Calculated properties

Within r2SCAN+rVV10, one H2O molecule in Si-rich hydrogenated amorphous silicon nitride (a-SiN:H, 13 at.% H, Si52N56H16 supercell) (at one cell's bottleneck, in a ring of 8 Si and 6 N atoms, centred 1.73 Å from the nearest atom of the undisturbed glass, closest contact H to H 1.19 Å, at the transition state) (remark: the glass is a bond-switching model; for the intact gas, which may also react with the glass) is found to have a Bader charge of the molecule of -0.25 e, a longest bond length in the molecule of 1.030 Å, a largest displacement of an atom of the glass of 0.65 Å and a strain energy of the glass of 2.37 eV. Within r2SCAN+rVV10, hexagonal wurtzite Zn0.67Mg0.33O having Li on 8.33% of its cation sites and compensating vacancies on 4.17% of its O sites (stress-free, one quasi-random Zn28Mg16Li4O46 cell, single domain) (remark: not checked against measurements) is found to have a piezoelectric constant e33 of 1.46 C/m², a piezoelectric constant e31 of -0.56 C/m², a piezoelectric constant e15 of -0.44 C/m² and a piezoelectric constant e31,f of a clamped film of -1.39 C/m². Within PBEsol, wurtzite Al0.75Sc0.25N alloyed with Ga at 16.7% of the cation sites ((0001) film at -3% biaxial strain, one quasi-random Al28Sc12Ga8N48 cell) (remark: not checked against measurements) is found to have a static permittivity perpendicular to c (at fixed strain) of 9.60 and a static permittivity along c (at fixed strain) of 11.32. CH2NH* ⟶ CH2N* + H* at the Al-terminated (110) facet of γ-phase TiAl was studied in harmonic transition-state theory on optB88-vdW//rev-vdW-DF2 (remark: the same calculation in rev-vdW-DF2 missed its lab check on barriers), where its log10 of the forward rate constant in s⁻¹ (200 °C) equals 10.3, its log10 of the forward rate constant in s⁻¹ (300 °C) equals 10.9, its log10 of the forward rate constant in s⁻¹ (400 °C) equals 11.4, its log10 of the backward rate constant in s⁻¹ (300 °C, per site at unit coverages) equals -0.2 and its log10 of the reaction probability per collision from the gas (300 °C) equals 0.0. Within RPBE//rev-vdW-DF2, the (201) surface of IrSi [Pnma] (outer planes as cut: IrSi/Ir/Si/Si at depths of 0.0/0.2/0.6/0.9 Å, axes: 5.6 × 3.3 × 6.3 Å) (remark: not checked against measurements) is found to have a surface energy of 2.12 J/m2. Within CCSD(T)//ωB97X-D3(BJ), the gas-phase dissociative electron attachment e⁻ + AlEt3 → AlEt2 + C2H5⁻ (remark: not checked against measurements) is found to have a thermochemical threshold energy at 0 K of 3.51 eV. Within rev-vdW-DF2//r2SCAN+rVV10, the etch step *Ru + *O → RuO(g) (the Ru is an adatom, and takes O from the terrace) on Ru(0001) bearing 1.0 terrace O per nm² (1.01 nm² cell) (remark: not checked against measurements; its electronic state is in doubt; the open-shell product is less sure) is found to have a reaction energy (to the separated products) of 5.57 eV, a desorption energy of the gaseous product of 5.39 eV and a desorption energy of the gaseous product (from its lowest adsorbed form found) of 5.60 eV. An ordered monolayer of the phosphonic acid C12H11O3P (R-PO(OH)2 → RPO3H* + H*, R = biphenyl-4-yl, H* on a surface anion) on bare α-Al2O3(0001) (2.56 molecules per nm², 1 per cell) was studied in rev-vdW-DF2 (remark: protons moved, so the layer isn't quite the equation's product; includes a rearrangement of the surface), where its mean number of bonds to the surface equals 3 per molecule and its mean bond length from the molecule's O to the surface's Al equals 1.82 Å. Within PBEsol, Ti at the C position (Ti_C) in 4H-SiC [P63mc] (4H polytype, hexagonal (h) C site, charge +2, Ti relaxed off the site, like an interstitial beside a vacancy) (remark: from a small supercell, whose images affect the defect strongly) is found to have a distance from Ti to C (the 3rd to 4th nearest C among the neighbors of Ti and of its starting site) of 2.41 Å, a stretching force constant between Ti and C (the 3rd to 4th nearest C among the neighbors of Ti and of its starting site) of 2.0 eV/Å², a distance from Ti to Si (the 4th to 5th nearest Si among the neighbors of Ti and of its starting site) of 2.41 Å, a stretching force constant between Ti and Si (the 4th to 5th nearest Si among the neighbors of Ti and of its starting site) of 8.2 eV/Å², a distance from Ti to Si (the 6th nearest Si among the neighbors of Ti and of its starting site) of 3.30 Å and a stretching force constant between Ti and Si (the 6th nearest Si among the neighbors of Ti and of its starting site) of -1.2 eV/Å². Within r2SCAN+rVV10//rev-vdW-DF2, the Ta(CH3C(CH2)CH3)Cl4 adsorbate on the Al-terminated Al3Ta(110) slab (remark: the same calculation in rev-vdW-DF2 missed its lab check; some starts fell apart, so it may be short-lived) is found to have a formation energy (against Ta(s), CH4(g), HCl(g) and H2(g)) of -1.92 eV. Within rev-vdW-DF2, a single Br-for-Ir substitution 4.4 Å under the mixed Al–Ir termination of IrAl(110) (remark: this method missed its lab check on pure metals) is found to have a substitution energy (Br taken from gaseous HBr minus ½ H2, Ir returned to solid Ir) of 5.81 eV. Within optB88-vdW//rev-vdW-DF2, CH2CCCCH2(ads) on the mixed Sc–Si termination of ScSi(010) (unit cell edges c < a < b) (remark: the same calculation in rev-vdW-DF2 missed its lab check on binding energies) is found to have a harmonic free energy of adsorption at 10 Pa (200 °C) of -2.09 eV, a harmonic free energy of adsorption at 10 Pa (300 °C) of -1.81 eV and a harmonic free energy of adsorption at 10 Pa (400 °C) of -1.53 eV. Rh on Si's site in diamond cubic Si [Fd-3m] (net spin 0 μB at charge +1 and 1 μB at charge 0) was studied in DD-r2SCAN (remark: such values missed their lab check), where its relaxation energy (charge +1, from the geometry of charge 0) equals 0.17 eV, its Huang Rhys factor (charge +1, from the geometry of charge 0) equals 9.8, its effective phonon energy (charge +1, along the +1/0 configuration coordinate) equals 17 meV, its relaxation energy (charge 0, from the geometry of charge +1) equals 0.16 eV, its Huang Rhys factor (charge 0, from the geometry of charge +1) equals 9.7 and its effective phonon energy (charge 0, along the +1/0 configuration coordinate) equals 17 meV. Within r2SCAN, a Ga vacancy near the interface of Al2O3 on GaN(0001) (6.1 Å into the GaN from interface 1, the Ga face, (0001), of GaN against Al2O3, at a site bonded to 4 N, Fermi level at the VBM of GaN, against α-Ga) (remark: one site in one model; not checked against measurements) is found to have a formation energy (charge 0) of 7.50 eV, a formation energy (charge -1) of 8.46 eV and a formation energy (charge -2) of 9.79 eV. Within transition-state theory on ωB97M-V//r2SCAN+rVV10, the reaction O-H* + Si(OH)(OtBu)3 → O-Si(OtBu)3* + H2O (Si(OH)(OtBu)3 = tris(tert-butoxy)(hydroxy)silane) on a-SiO2 (4.1 OH/nm²) (1.45 nm² cell, gas at 10 Pa) (remark: r2SCAN+rVV10 missed its lab check on sticking probabilities; one patch of a glass that a learned potential made; the slab has a lower form; with estimated vibrations) is found to have a log10 of the net rate per site in s⁻¹, ignoring competing reactions (150 °C) of -7.2, a log10 of the net rate per site in s⁻¹, ignoring competing reactions (250 °C) of -4.9, a log10 of the net rate per site in s⁻¹, ignoring competing reactions (350 °C) of -4.6 and a log10 of the net rate per site in s⁻¹, ignoring competing reactions (450 °C) of -4.4. Pca2_1 HfO2:W with 6.25% W and 3.12% charge-compensating vacancies, both on the cation sublattice (stress-free, one quasi-random Hf29W2O64 cell, single domain, axis 1 the long one and 3 along the polarization as counted from fluorite) was studied in r2SCAN+rVV10 (remark: not checked against measurements), where its elastic constant C11 equals 350 GPa, its elastic constant C22 equals 373 GPa, its elastic constant C33 equals 362 GPa, its elastic constant C23 equals 119 GPa, its elastic constant C13 equals 98 GPa and its elastic constant C12 equals 133 GPa.